- As2Se3 (C2/m), arsenic-site gold, 4i site, CN = 3 (Se), mean d = 2.47 Å: HSE06 hybrid DFT (remark: a lower state may be missing; spin-orbit coupling matters here, and is left out; less sure for a partly filled d or f shell; this method missed its lab check) transition level above valence band (0/-2) 0.37 eV, transition level below conduction band (0/-2) 0.65 eV
- chromium at the Σ5 (310)[001] symmetric tilt grain boundary in fcc iridium, 0.94 nm² per solute atom: RPBE (remark: only its sign in r2SCAN was checked against measurements) Rice-Wang change in the work of separation per solute atom (negative if embrittling) (solute at its most stable site on either fracture surface) -0.09 eV
- monoclinic HfO2 (P21/c), interstitial tungsten atom, spin-polarized, total moment 0 μB at charge state +2 and 1 μB at charge state +1: r2SCAN meta-GGA (remark: such energies were too low in their lab check) vertical emission energy if radiative (electron capture at charge +2) 0.22 eV, vertical photoionization energy (electron release from charge +1) 2.73 eV
- diffusion of the interstitial H along the coincidence interface of C54 TiSi2(001) with two sheets of graphene, matched at 1:4 surface cells, rotated by 0.1°, graphene strained by -2.8% and -3.4%, with a the shortest axis and c the longest: r2SCAN+rVV10 (remark: the same calculation in r2SCAN missed its lab check; an idealized interface) migration barrier (along [110]) 0.82 eV, migration barrier (in the plane, perpendicular to [110]) 0.82 eV, migration barrier in the easiest direction minus the bulk's 0.42 eV, migration barrier in the easiest direction minus the bulk's, plus the segregation energy -0.33 eV
- Si2N2O (Cmc21), sinoite-type structure with c < b < a, uniaxial tensile loading along [001], all other stress components relaxed to zero: r2SCAN meta-GGA (remark: not checked against measurements) engineering tensile strain at the peak stress 20 %
- HfZrO4 (Pc), Si on Hf's site next to Sr on Hf's site, an ordered alloy, in its lowest form at each charge: DD-r2SCAN (remark: not checked against measurements) relaxation volume (charge -2, Fermi level at the valence band top) 10.6 Å³, relaxation volume (charge -2, Fermi level at the conduction band bottom) 6.3 Å³, slope of the formation energy with tensile biaxial strain in the (001) plane (charge -2, Fermi level at the valence band top) -191 meV/%, slope of the formation energy with tensile strain under uniaxial stress along [100] (charge -2, Fermi level at the valence band top) -20 meV/%
- otherwise clean AlN(10-10) surface, reaction Mg(C5H5)2(g) + NH2* → NH(MgC5H5)* + C5H6(g) (exchange with a surface group; the two bonds swap partners) at a surface Al atom, with an H-terminated N neighbour, 1.23 nm² supercell: ωB97M-V//r2SCAN+rVV10 (remark: not checked against measurements; a higher saddle may lie on the way; a lower path may exist; crowded by its periodic images) transition-state energy (relative to the separated reactants) -0.43 eV, reverse barrier (from the adsorbed products) 0.25 eV
- adsorbed SiH3CH3 on CoSi(100) (mixed Co/Si termination, 13.7 Si/nm² preadsorbed), simulation cell of 1.17 nm² in the surface plane: optB88-vdW//rev-vdW-DF2 (remark: the same calculation in rev-vdW-DF2 missed its lab check on clean surfaces; it may split as it lands; it binds differently on the clean surface) change in adsorption energy from the clean surface (positive if weaker) 0.70 eV
- α-cristobalite SiO2(101) surface with 4.9 single silanol groups per nm², band of the Si-O stretch of O bonded to Hf and Si (mixed with the Hf-O stretch of O bonded to Hf and Si; the higher in wavenumber of 2 such; one mode per cell) at the reacting site after the step Hf-O-H* + SiMe3(NMe2) → Hf-O-SiMe3* + HNMe2 (earlier: HfCl4 binds at O-H and loses Cl as HCl, then H2O replaces the grafted group's Cl with OH, releasing HCl (three times)), lateral cell size 1.6 nm²: DFT (PBEsol) (remark: not checked against measurements; another conformer than in r2SCAN+rVV10; a dipole slope is far from the other methods'; the product may have lower forms) infrared intensity (per cell, field normal to the surface) 110 km/mol
- Se-doped In2O3 (Ia-3, 9.5×10²⁰ cm⁻³, 2.08% of O sites substituted), periodically repeated neutral dopants, lattice constants fixed at the undoped r2SCAN values, no SOC: HSE06 on r2SCAN geometries (remark: not checked against measurements) shift on doping of the lowest level into which the valence band edge splits -0.068 eV, spectral weight of the lowest level into which the valence band edge splits 25 %, shift on doping of the second-lowest level into which the valence band edge splits 0.000 eV, spectral weight of the second-lowest level into which the valence band edge splits 63 %
- interstitially incorporated Ta in amorphous Ta39Al14N47, optimized from starting points in the largest free-volume pockets, avg. over sites: PBEsol on r2SCAN geometries (remark: the same calculation in r2SCAN missed its lab check; a learned potential made the glass; single hops understate the barrier to diffusion) barrier of the easiest single hop 1.76 eV, solution energy at the easiest hop's saddle (against bulk Ta) 2.74 eV
- Si2CN4 (Aea2), carbon-site niobium: r2SCAN meta-GGA distance from the Nb atom to its nearest neighbour, N (charge +2) 1.77 Å, displacement of the Nb atom from the lattice site (charge +2) 2.00 Å, distance from the Nb atom to its nearest neighbour, N (charge +1) 1.78 Å, displacement of the Nb atom from the lattice site (charge +1) 1.20 Å, distance from the Nb atom to its nearest neighbour, N (charge 0) 1.81 Å, displacement of the Nb atom from the lattice site (charge 0) 1.22 Å
- diffusion of the interstitial N along the Σ3 (112)[1-10] symmetric tilt grain boundary in CsCl-type RhAl: RPBE (remark: not checked against measurements) segregation energy from the same defect in bulk RhAl (negative if bound) -1.84 eV
- gaseous SiCl3(SH), name: trichloro(sulfanyl)silane: G0W0@ωB97X-D3(BJ)//ωB97X-D3(BJ) binding energy of occupied level 7 (counted from the highest, with levels of like energy grouped) 15.6 eV, binding energy of occupied level 8 (counted from the highest, with levels of like energy grouped) 17.9 eV
- the gas-phase ligand exchange Ti(CH3)2CpCl + Al(CH3)3 → Ti(CH3)3Cp + Al(CH3)2Cl: r2SCAN-D4//ωB97X-D3(BJ) (remark: not checked against measurements) reaction enthalpy at 298 K 34.5 kJ/mol
- SiO2 on fully strained Si0.5Ge0.5(001) (a∥ = a_Si), Si dangling bond (backed by two Si and one Ge, a model of the Pb1 centre) near the interface, 1.0 Å into the Si0.5Ge0.5 from interface 1, total charge 0, reaction: Si-H → H in one of that atom's back bonds: r2SCAN + harmonic transition-state theory (remark: one path at one site in one model; only H's modes are counted, with one too many at the saddle; no tunnelling; the same calculation in HSE06 missed its lab check) kinetic isotope effect on the forward rate, hydrogen over deuterium (at 125 °C) 1.2, kinetic isotope effect on the forward rate, hydrogen over deuterium (at 400 °C) 1.1
- amorphous In-Ga-Zn oxide (In:Ga:Zn = 1:4:1), O atom (bonded to 2 In and 1 Ga; to 2 In, 1 Ga and 1 Zn without the defect; 2.20 Å from the defect) at interstitial H (charge -1; as a hydroxyl; nearest metals Zn at 2.3 Å, Ga at 2.3 Å, In at 2.5 Å, Ga at 2.8 Å and Ga at 3.0 Å): HSE06 on r2SCAN geometries (remark: such values missed their lab check; a learned potential made the glass; metals trap two of the electrons, and in HSE06 such forms are almost never as stable as charge +1) quadrupole coupling C_Q of ¹⁷O 5.06 MHz
- a-InGaZnO (In:Ga:Zn = 1:2:1), O atom (bonded to 2 In, 1 Ga and 1 Zn; 3.71 Å from the defect) at an O vacancy holding one H (charge -1; as H on metal; the missing O was bonded to 1 In, 1 Ga and 1 Zn; nearest metals Zn at 1.7 Å, Ga at 1.9 Å, In at 2.6 Å, Ga at 3.0 Å and Ga at 3.4 Å): r2SCAN meta-GGA (remark: not checked against measurements; a learned potential made the glass; it may ionize in a larger cell; metals trap two of the electrons, and in HSE06 such forms are almost never as stable as charge +1; without the cell's charged background, about 0.2 eV higher per unit of positive charge; with the core hole its sign may differ) initial-state O 1s binding-energy shift (relative to its element's mean in the defect-free film) -0.17 eV, initial-state O 1s binding-energy shift (relative to the same atom without the defect) -0.04 eV
- Si0.5Ge0.5(100) passivated with OH on the Si end and H on the Ge end of every dimer, switching sides from one dimer to the next in the row, surface Si atom (bonded to 2 Si and Ge, and to F of the adsorbate; 3.0 Å below the adsorbate-free surface's top heavy atom) beside reacted SF6 (split into F4S (with no bond to the surface) and 2 × F (on Si)), surface coverage 0.82 nm⁻²: PBEsol ΔSCF on r2SCAN+rVV10 geometries (remark: its lab check passed, but had no case like this; one random arrangement of the alloy; other products may be lower) core-level Si 2p3/2 binding energy (from the vacuum level of the adsorbate-free surface, calibrated to one measured line) 104.78 eV, core-level Si 2p3/2 binding-energy shift (relative to the substrate's own line) 1.02 eV
- Mg-doped InAlP2 (P-4m2, 3.12% of Al sites substituted, 3.4×10²⁰ cm⁻³), ordered alloy phase, periodic dopants in the neutral charge state, undoped r2SCAN lattice vectors, spin-orbit effects omitted: LAK on r2SCAN geometries (remark: the same calculation in HSE06 missed its lab check) computed change in the band gap on doping (between the host-like band edges) -0.014 eV
- a shorted capacitor of wurtzite Al0.67Sc0.33N (0001) between Mo(110) electrodes, 8 cation planes thick, ordered alloy with zigzag chains of the rarer cation, bcc Mo strained to fit the film, abrupt single-domain model, with Ta in place of the metal of the electrode's first plane at its top interface, at the bottom electrode: r2SCAN+rVV10 (remark: this method missed its lab check; includes any change in the interface's bonding) change in the electron barrier on polarization switching (pointing away from the electrode minus toward it) -0.41 eV, effective screening length -0.016 Å
- IrAl (Pm-3m), Cd migration by the vacancy mechanism, on Al's site, paired with a vacancy of Al: optB86b-vdW on r2SCAN geometries (remark: the same calculation in r2SCAN missed its lab check) activation energy of diffusion at a fixed vacancy concentration 2.23 eV
- ZnF2(110) with one added ZnF2 unit, ligand transfer F* + Al(CH3)3 → CH3* + AlF(CH3)2, which hands CH3 to the added Zn atom (originally bonded to 5 F), lateral cell area of 1.65 nm²: ωB97M-V//r2SCAN+rVV10 (remark: r2SCAN+rVV10 missed its lab check on barriers; a surface atom is also pulled from its site; no saddle was found; the barrier from the intact adsorbed state is unknown) overall barrier (largest rise from any state to a later one, desorption included) 2.09 eV
- GaN(0001) with 75% of the surface Ga atoms terminated by OH and 25% by H2O, etch step *Ga + *OH + HCl(g) + H2O(g) → *Ga-Cl + H2O(g) + H2O(g) (HCl turning OH into H2O, with H2O as the proton's relay), lateral cell area of 1.05 nm²: HSE06-D3(BJ)//r2SCAN+rVV10 (remark: not checked against measurements; the polar slab has an unscreened field; the surface is metastable, as it has a lower form) co-adsorption energy of both molecules before reaction (negative if bound) -1.07 eV, reaction energy (from the separated reactants to the separated products) -0.69 eV, reaction energy (from the separated reactants to the separated products, at the best site found) -0.72 eV, reaction energy (from the separated reactants to the adsorbed products, before desorption) -1.00 eV, desorption energy of both gaseous products 0.31 eV
- N2H4* on dmpd-precovered Ru(0001) (1.3 dmpd/nm²), 1.59 nm² cell, dmpd: 2,4-dimethylpentadienyl: optB88-vdW//rev-vdW-DF2 (remark: the same calculation in rev-vdW-DF2 missed its lab check on clean surfaces; the clean surface's cell may differ in width) change in adsorption energy from the clean surface (positive if weaker) 0.31 eV
- decomposition of adsorbed Mo(NH)(PF3) to adsorbed Mo(PF3) and NH over the Mo/N-terminated (001) surface of β-Mo2N: r2SCAN+rVV10//rev-vdW-DF2 (remark: this method puts whole depositions too far uphill) reaction energy (each species adsorbed separately) 0.60 eV
- InP (F-43m), arsenic on the indium sublattice at the In-core 90° Shockley partial dislocation, Burgers vector 1/6⟨112⟩, line along ⟨110⟩, glide plane (111), core structure: glide set, with the double-period reconstruction, one defect per 16.7 Å of line: r2SCAN meta-GGA (remark: this method missed its lab check in Si; includes the potential of a charged line, which depends on the cell) binding energy to the dislocation (positive if they attract, Fermi level 0.54 eV above the valence band) 1.92 eV, binding energy to the dislocation (positive if they attract, Fermi level 1.03 eV above the valence band) 1.22 eV
- hydroxylated MgO(111), with 13.1 bridging OH per nm², reaction O-H* + O-Mg(EtCp)* → (O)2Mg* + EtCpH (later ligand exchange; following O-H* + Mg(EtCp)2 → O-Mg(EtCp)* + EtCpH; the grafted Mg is bonded to one O and two OH of the surface), periodic cell with a 0.91 nm² cross section: HSE06-D3(BJ)//r2SCAN+rVV10 (remark: not checked against measurements) reaction energy (to the separated products) 2.96 eV
- non-crystalline Ga-Zn oxide of metal composition Ga:Zn = 1:5, O atom (of a hydroxyl; neighbours Ga at 1.93 Å (which has 4 O), Zn at 2.13 Å (4 O), Zn at 2.19 Å (4 O); H at 0.993 Å; 0.99 Å from the defect) at interstitial H (charge +1; as a hydroxyl; nearest metals Zn at 2.4 Å, Ga at 2.5 Å, Zn at 2.6 Å, Ga at 2.6 Å and Zn at 2.8 Å), smeared by 1 eV, energy axis anchored to the peak position measured for ZnO: LAK with a full core hole on r2SCAN geometries (remark: such values missed their lab check; a learned potential made the glass) onset of the O K-edge absorption (where the cross-section reaches 0.25 Mb) 534.24 eV, centroid of the O K-edge absorption (over 528 to 548 eV) 539.31 eV, peak energy of the O K-edge absorption (1st of 2 peaks) 538.8 eV, peak energy of the O K-edge absorption (2nd of 2 peaks) 546.7 eV
- oxidation of the Si-Si bond of SiH(OH)-Si by H2O2 with NH3 in water, on an edge of a ten-atom silicon cage capped with H as on a (100) face (cluster model), +3 explicit H2O, [preassociated etchant] = 1 M, stepwise oxidation: PBE0-D3(BJ)/SMD//B3LYP-D4 (remark: this method missed its lab check; the change with temperature is unreliable) log10 of the Eyring rate per bond in s⁻¹ (80 °C, 1 mol/L of preassociated etchant) 4.0
- the aqueous cleavage of the B-O bond of B(OH)2-OB(OH)2 (a cluster model of B2O3) by H3PO4, 3 further explicit waters, etchant at 1 mol/L, associative path: r2SCAN-D4/SMD//B3LYP-D4 (remark: this method missed its lab check) Gibbs energy of the first intermediate relative to the separated reactants (adduct, 25 °C) 25.1 kJ/mol
- a-InGaZnO (In:Ga:Zn = 5:1:3), O atom (bonded to 2 In and 2 Zn; 3.41 Å from the defect) at an O vacancy holding one H (charge -1; as H on metal; the missing O was bonded to 2 In and 2 Zn; nearest metals In at 1.6 Å, In at 2.0 Å, Zn at 2.1 Å, Zn at 3.2 Å and Zn at 3.5 Å): HSE06 on r2SCAN geometries (remark: such values missed their lab check; a learned potential made the glass; metals trap two of the electrons, and in HSE06 such forms are almost never as stable as charge +1) quadrupole coupling C_Q of ¹⁷O 2.73 MHz